Computed values

Formula & Symmetry & Case & Method & Result \\
\hline
BN$_2$Na$_3$ & P2$_1$/c & (1 0 $\bar{2}$) surface plane & r2SCAN+rVV10 & surface energy γ 0.7 J m-2 \\
In$_{10}$O$_{19}$Si$_2$ & Cmc2$_1$ & - & HSEsol & formation energy from the elements -1.8 eV/atom \\
As2Te2Se & R-3m & (0001) surface & r2SCAN+rVV10 & semilocal IP 4.82 eV; E$_{vac}$ − E$_{CBM}$ (semilocal DFT) 4.22 eV \\
NiOsSb$_6$ & C2/m & (1 1 0) surface plane, spin-unpolarized & r2SCAN+rVV10 & surface energy γ 1.1 J m-2 \\